According to r2SCAN meta-GGA, TlNdMo2O8 (space group P4/nnc) has an energy of formation of -2.43 eV per atom.
At the r2SCAN meta-GGA level, rhombohedral CuBaF6 (space group R-3m) shows an energy of formation of -2.46 eV per atom.
At the r²SCAN+U level, cubic Fe4Cu3ErO12 (space group Im-3) shows an energy of formation of -1.62 eV per atom.
At the r2SCAN meta-GGA level, cubic Ir6Bi4O19 (space group I23) shows an energy of formation of -0.96 eV per atom.
According to r2SCAN meta-GGA, monoclinic Cd2Ge2AsP3 (space group C2) has an energy of formation of -0.16 eV per atom.
At the r2SCAN meta-GGA level, tetragonal Fe2KAs2 (space group I4/mmm) shows an energy of formation of -0.40 eV per atom.
According to r2SCAN meta-GGA, tetragonal NbEuNaKO5 (space group P4/nmm) has an energy of formation of -2.76 eV per atom.
Experimentally, AgOCN (P21/m) has a formation enthalpy of -88.3 kJ/mol (298.15 K). At the r²SCAN+rVV10 level, monoclinic silver cyanate (space group P21/m) shows an energy of formation of -0.29 eV per atom.
According to r2SCAN meta-GGA, monoclinic Lu2O4 (space group C2/m) has an energy of formation of -3.20 eV per atom.
At the r2SCAN meta-GGA level, tetragonal CrAl6Sr4O16 (space group I-4m2) shows an energy of formation of -3.15 eV per atom.
At the r2SCAN meta-GGA level, tetragonal SnMg2SiN4 (space group I-42m) shows an energy of formation of -0.86 eV per atom.
At the r2SCAN meta-GGA level, rhombohedral InZn2SbO6 (space group R3) shows an energy of formation of -1.68 eV per atom.